Simulation summary

[HSE12] BeZn2Te3 [Imm2], (100) face, slab thickness = 6.3 Å: E_vac − E_CBM = 3.4 eV
[LDA] Zr3NiCu2Al3 [P-62m], (10-10) face, slab thickness = 11.2 Å: workfunction = 3.7 eV
[SevenNet-l3i5 (machine-learned potential)] Co4Pd [R-3m]: Hill-averaged shear modulus GH = 73.21 GPa, Young's modulus (Voigt–Reuss–Hill average) = 195.2 GPa, elastic tensor component C11 = 327.1 GPa, elastic tensor component C12 = 143.4 GPa, elastic tensor component C13 = 116.6 GPa, elastic tensor component C33 = 350.1 GPa
[GGA-PBEsol] Rb3IrO4 [I4/mmm]: enthalpy of formation = -1.2 eV/atom
[r²SCAN] TiCo3 [I4/mmm] (remark: doubtful): electronic density of states near the Fermi level (within about 0.2 eV) = 0.798 states/eV per atom, mean Fermi velocity ⟨vF⟩ = 3.225 10⁵ m/s, DOS spin polarization near EF = -62.93 %, maximum atom-resolved spin moment = 1.532 Bohr magnetons
[r²SCAN] PtPd3Ga4 [R3], neutral vacancy on the Pd sublattice (V_Pd), 32-atom supercell: electronic density of states near the Fermi level (within about 0.4 eV) = 0.268 states/eV per atom
[PET-OMat-S (machine-learned potential)] Y3RhPd2Sn3 [P-62m]: enthalpy of formation = -0.9 eV/atom
[HSE] SnGe2Si3N8 [Pm], neutral Ge vacancy (site 2 of 2), 28-atom cell (remark: doubtful: the moment doesn't fit the electron count, so bands are partly filled on this k-mesh): calculated widest DOS gap near the Fermi level EF = 1.984 eV, calculated occupied-unoccupied gap = 0.000 eV, net magnetic moment of the simulation cell (spin only) = 3 Bohr magnetons, maximum atom-resolved spin moment = 1.023 Bohr magnetons
[rVV10] TaMoS2Se2 [P2/m], 2D sheet, 2L: workfunction = 5.6 eV
[HISS] σ-Ni2P2O7 [P21/c], (010) surface, 9.8 Å film (remark: not the ground state): maximum atom-resolved spin moment = 1.801 Bohr magnetons
[MS0] CaAgF4 [I4/mcm], Br-for-F substitution (Br_F), sublattice concentration 1/16 (remark: doubtful: it includes the strain energy of another functional's geometry): ΔE_sub = 2.8 eV
[MS-B86bl] MgV4O10 [Amm2]: electronic density of states near the Fermi level (within about 0.4 eV) = 0.188 states/eV per atom, DOS spin polarization near EF = 93.53 %, maximum atom-resolved spin moment = 0.876 Bohr magnetons
[HSE12s] cesium peroxide [Cmce], (110) face, slab thickness = 15.9 Å: E_vac − E_CBM = 0.7 eV
[r²SCAN] B20 RuGe, Li-for-Ru substitution (Li_Ru), x_Li = 12.5%: unit cell dimension a = 4.837 Å, doped-site bond distance d_avg, averaged over the 13 nearest neighbours = 2.747 Å, lattice volume change on a per-atom basis = -1.238 %
[r²SCAN] tetrataenite (FeNi), (110) face, slab thickness = 8.7 Å: workfunction = 4.6 eV
[HSE] YScSe2 [P-3m1]: electronic density of states near the Fermi level (within about 0.2 eV) = 0.465 states/eV per atom, mean Fermi velocity ⟨vF⟩ = 4.895 10⁵ m/s
[r²SCAN] SrMn2Sb2 [P-3m1], Te substituting for Sb, 1 in 12: unit cell dimension a = 4.588 Å, c lattice constant = 7.733 Å, doped-site bond distance d_avg, averaged over the 4 nearest neighbours = 2.847 Å, lattice volume change on a per-atom basis = -0.251 %
[PBEsol+D3(BJ)] ordered In0.25Al0.75As [I212121], neutral vacancy on the Al sublattice (V_Al) (site 1 of 3), 32-atom supercell: calculated widest DOS gap near the Fermi level EF = 1.044 eV, calculated occupied-unoccupied gap = 0.000 eV
[GGA-PBEsol] CrIr2Rh [I-4m2], neutral vacancy on the Ir sublattice (V_Ir) (site 1 of 2), 32-atom simulation cell, with respect to the elemental phases: formation enthalpy = 2.5 eV
[optB88-vdW] AuHS [Aem2], 2D sheet, 3L: E_vac − E_CBM = 2.8 eV
[rVV10] PdNb2S6 [C2/m], Br-for-S substitution (Br_S) (site 2 of 3), sublattice concentration 1/18: electronic density of states near the Fermi level (within about 0.4 eV) = 0.200 states/eV per atom
[TM] MgAgCuIn [F-43m], Au-for-In substitution (Au_In), sublattice concentration 1/8: electronic density of states near the Fermi level (within about 0.4 eV) = 0.230 states/eV per atom
[GGA-PBEsol] Ga4Al2BP7 [R3m], Sn-for-Ga substitution (Sn_Ga) (site 4 of 4), sublattice concentration 1/16 (remark: doubtful): ΔE_sub = 1.4 eV
[GGA-PBEsol] ordered Mg0.5Hg0.5S [Cm]: mean atomic volume = 22 A^3/atom